| Compound | Symmetry | Case | Theory | Result |
|---|---|---|---|---|
| In4GaN2Sb3 | R3m | - | PET-OMat-S (machine-learned potential) | lowest zone-centre optic mode frequency (negative when imaginary) 20.91 cm-1 |
| TiCr2CN2 | P3m1, no. 156 | - | DFT-PBEsol | lowest zone-centre optic mode frequency (negative when imaginary) 212.1 cm-1 |
| MnPd2In | Fm-3m | -1.5% biaxial strain in the (001) plane | DFT-PBEsol | lowest zone-centre optic mode frequency (negative when imaginary) 112.0 cm-1 |
| Nb2Pd3 | Immm, no. 71 | - | DFT-r2SCAN | lowest zone-centre optic mode frequency (negative when imaginary) 87.69 cm-1 |
| ScZrRuCo | P4mm, no. 99 | - | DFT-HSE06 | lowest zone-centre optic mode frequency (negative when imaginary) 130.0 cm-1 |
| NaBeBi | P63/mmc, no. 194 | - | DFT-PBEsol | lowest zone-centre optic mode frequency (negative when imaginary) 37.19 cm-1 |
| BaSrSeSO8 | P3m1, no. 156 | (10-10) biaxial strain, ε = +1% | DFT-PBEsol | lowest zone-centre optic mode frequency (negative when imaginary) -55.53 cm-1; relative permittivity εr (electronic contribution, averaged over directions) 2.585; orientationally averaged refractive index in the long-wavelength limit 1.608 |
| AlSCl | P3m1 | +1% uniaxial strain along [1-100] | DFT (LDA) | lowest zone-centre optic mode frequency (negative when imaginary) 68.62 cm-1 |
| Mg2La2Pd | I4/mmm | +1.5% biaxial strain in the (001) plane | PET-MAD-S 1.6 (machine-learned potential) | lowest zone-centre optic mode frequency (negative when imaginary) 35.28 cm-1 |
| SrThBr6 | C2/m | - | r2SCAN+D3(BJ) | lowest zone-centre optic mode frequency (negative when imaginary) 23.86 cm-1 |
| Mg4Te3O | P-43m | - | DFT (LDA) | lowest zone-centre optic mode frequency (negative when imaginary) 47.99 cm-1 |
| ZrTiSi | I4/mmm, no. 139 | (001) biaxial strain, ε = -1.2% | PET-OMat-S (machine-learned potential) | lowest zone-centre optic mode frequency (negative when imaginary) 140.0 cm-1 |
| Sn4SSeTe2 | R-3m, no. 166 | - | PET-MAD-S 1.6 (machine-learned potential) | lowest zone-centre optic mode frequency (negative when imaginary) -46.97 cm-1 |
| Nb3Co4Cu | I4/mmm, no. 139 | - | DFT-PBEsol | lowest zone-centre optic mode frequency (negative when imaginary) 115.5 cm-1 |
| BaPbF6 | R-3, no. 148 | sheared by +2.25% between the [1-100] and [0001] axes | DFT-PBEsol | lowest zone-centre optic mode frequency (negative when imaginary) 79.08 cm-1; relative permittivity εr (electronic contribution, averaged over directions) 2.780; orientationally averaged refractive index in the long-wavelength limit 1.667 |
| MgPb3Sn2Se6 | P3m1, no. 156 | sheared by +1.8% between the [11-20] and [1-100] axes | DFT-PBEsol | lowest zone-centre optic mode frequency (negative when imaginary) 29.80 cm-1 |